{"compound": "ScSeS", "space_group": "P-1", "method": "strained cells' stresses (r2SCAN)", "longitudinal elastic modulus (AMSET input) [GPa]": 100}
{"compound": "AuSbTe", "space_group": "No. 15", "system": "temperature: 300, bands: hse06, carriers: holes, doping: 19", "method": "strained cells' stresses (r2SCAN+rVV10)", "longitudinal elastic modulus (AMSET input) [GPa]": 72}
{"compound": "CuTeCl5", "space_group": "No. 85", "method": "strained cells' stresses (r2SCAN+U+rVV10)", "longitudinal elastic modulus (AMSET input) [GPa]": 26}
{"compound": "BiHgSrNa", "space_group": "No. 131", "method": "strained cells' stresses (r2SCAN+rVV10)", "longitudinal elastic modulus (AMSET input) [GPa]": 60}
{"compound": "ZrPbS3", "space_group": "No. 62", "system": "temperature: 600, bands: hse06, carriers: electrons, doping: 19", "method": "strained cells' stresses (r2SCAN+rVV10)", "longitudinal elastic modulus (AMSET input) [GPa]": 130}
{"compound": "SnScS3", "space_group": "No. 148", "system": "temperature: 300, carriers: holes, doping: 19", "method": "strained cells' stresses (r2SCAN+rVV10)", "longitudinal elastic modulus (AMSET input) [GPa]": 82}
{"compound": "ordered GaSb0.75As0.25", "space_group": "No. 121", "method": "strained cells' stresses (r2SCAN+rVV10)", "longitudinal elastic modulus (AMSET input) [GPa]": 110}
{"compound": "α-PbO2-type germania", "space_group": "No. 60", "system": "temperature: 300, bands: hse06, carriers: electrons, doping: 19", "method": "strained cells' stresses (r2SCAN)", "longitudinal elastic modulus (AMSET input) [GPa]": 461}
{"compound": "Ba4As2Se", "space_group": "No. 122", "system": "temperature: 600, bands: hse06, carriers: holes, doping: 19", "method": "strained cells' stresses (r2SCAN+rVV10)", "longitudinal elastic modulus (AMSET input) [GPa]": 63}
{"compound": "PbSrTl2Si2Te6", "space_group": "No. 163", "system": "temperature: 600, bands: hse06, carriers: electrons, doping: 19", "method": "strained cells' stresses (r2SCAN+rVV10)", "longitudinal elastic modulus (AMSET input) [GPa]": 41}
{"compound": "α-SnSe", "space_group": "Pnma", "system": "temperature: 600, bands: hse06, carriers: electrons, doping: 19", "method": "strained cells' stresses (r2SCAN+rVV10)", "longitudinal elastic modulus (AMSET input) [GPa]": 62}
{"compound": "cubic CuCs2SbCl6", "system": "temperature: 300, bands: hse06, carriers: electrons, doping: 19", "method": "strained cells' stresses (r2SCAN+U+rVV10)", "longitudinal elastic modulus (AMSET input) [GPa]": 54}
{"compound": "SnCu2RaTe4", "space_group": "No. 152", "system": "temperature: 600, bands: hse06, carriers: electrons, doping: 19", "method": "strained cells' stresses (r2SCAN+rVV10)", "longitudinal elastic modulus (AMSET input) [GPa]": 60}
{"compound": "SnBeAsP", "space_group": "No. 9", "method": "strained cells' stresses (r2SCAN)", "longitudinal elastic modulus (AMSET input) [GPa]": 141}
{"compound": "PtRh3Y3LaSbTe3", "space_group": "No. 38", "system": "temperature: 600, bands: hse06, carriers: holes, doping: 19", "method": "strained cells' stresses (r2SCAN+rVV10)", "longitudinal elastic modulus (AMSET input) [GPa]": 163}
{"compound": "2H-molybdenum ditelluride", "space_group": "No. 194", "method": "strained cells' stresses (r2SCAN+D4)", "longitudinal elastic modulus (AMSET input) [GPa]": 74}
{"compound": "omeiite (OsAs2)", "system": "temperature: 300, bands: hse06, carriers: electrons, doping: 19", "method": "strained cells' stresses (r2SCAN)", "longitudinal elastic modulus (AMSET input) [GPa]": 359}
{"compound": "CuAu-ordered silver indium sulfide", "system": "temperature: 600, bands: hse06, carriers: holes, doping: 19", "method": "strained cells' stresses (r2SCAN+rVV10)", "longitudinal elastic modulus (AMSET input) [GPa]": 82}
{"compound": "Rb2PtSe2", "space_group": "Immm", "system": "temperature: 600, bands: hse06, carriers: electrons, doping: 19", "method": "strained cells' stresses (r2SCAN+rVV10)", "longitudinal elastic modulus (AMSET input) [GPa]": 58}
{"compound": "IrTiLiSi", "space_group": "No. 216", "system": "temperature: 900, bands: hse06, carriers: holes, doping: 19", "method": "strained cells' stresses (r2SCAN)", "longitudinal elastic modulus (AMSET input) [GPa]": 319}
{"compound": "Ga4CdSb4Se", "space_group": "No. 160", "method": "strained cells' stresses (r2SCAN+rVV10)", "longitudinal elastic modulus (AMSET input) [GPa]": 95}
{"compound": "Fe2ZnGa4Ge", "space_group": "Pnnm", "system": "temperature: 600, bands: hse06, carriers: holes, doping: 19", "method": "strained cells' stresses (r2SCAN)", "longitudinal elastic modulus (AMSET input) [GPa]": 213}
{"compound": "GaAuZn2Te4", "space_group": "No. 121", "system": "temperature: 600, bands: hse06, carriers: holes, doping: 19", "method": "strained cells' stresses (r2SCAN)", "longitudinal elastic modulus (AMSET input) [GPa]": 83}
{"compound": "Zn2SrAs2", "space_group": "No. 164", "system": "temperature: 600, bands: hse06, carriers: electrons, doping: 19", "method": "strained cells' stresses (r2SCAN)", "longitudinal elastic modulus (AMSET input) [GPa]": 113}
{"compound": "Li6Hf2Zr5TiNi8In6Pb2", "space_group": "Cm", "system": "temperature: 300, bands: hse06, carriers: electrons, doping: 19", "method": "strained cells' stresses (r2SCAN)", "longitudinal elastic modulus (AMSET input) [GPa]": 212}
{"compound": "BePo (beryllium polonide)", "space_group": "No. 186", "system": "temperature: 900, bands: hse06, carriers: electrons, doping: 19", "method": "strained cells' stresses (r2SCAN)", "longitudinal elastic modulus (AMSET input) [GPa]": 96}
{"compound": "ZnCdGe2O6", "space_group": "No. 146", "system": "temperature: 300, bands: hse06, carriers: electrons, doping: 19", "method": "strained cells' stresses (r2SCAN)", "longitudinal elastic modulus (AMSET input) [GPa]": 350}
{"compound": "CaSb2Te4", "space_group": "R-3m", "system": "temperature: 600, bands: hse06, carriers: holes, doping: 19", "method": "strained cells' stresses (r2SCAN+rVV10)", "longitudinal elastic modulus (AMSET input) [GPa]": 59}
{"compound": "PdBa4P2", "space_group": "No. 122", "system": "temperature: 600, bands: hse06, carriers: electrons, doping: 19", "method": "strained cells' stresses (r2SCAN+rVV10)", "longitudinal elastic modulus (AMSET input) [GPa]": 59}
{"compound": "ZnMgAsI", "space_group": "No. 164", "system": "temperature: 900, bands: hse06, carriers: electrons, doping: 19", "method": "strained cells' stresses (r2SCAN)", "longitudinal elastic modulus (AMSET input) [GPa]": 41}
{"compound": "MgTe (magnesium telluride)", "space_group": "No. 166", "system": "temperature: 900, bands: hse06, carriers: electrons, doping: 19", "method": "strained cells' stresses (r2SCAN)", "longitudinal elastic modulus (AMSET input) [GPa]": 86}
{"compound": "InZnSbTe", "space_group": "No. 29", "system": "temperature: 600, bands: hse06, carriers: holes, doping: 19", "method": "strained cells' stresses (r2SCAN)", "longitudinal elastic modulus (AMSET input) [GPa]": 75}